Simulation summary

Formula; Symmetry; Case; Theory; Result
NaAgGa2O4; P-3m1; -; HSE06; calculated band gap 2.8 eV
BaCdS2; Pnma; -; HSE06; calculated band gap 2.6 eV
monoclinic double perovskite Sr₂YNbO₆; -; -; r2SCAN; net moment 0.0 μB per atom
Ag2 B2 S1 Se3; No. 5; (1 1 1̄) surface; r2SCAN; surface energy 0.2 J/m²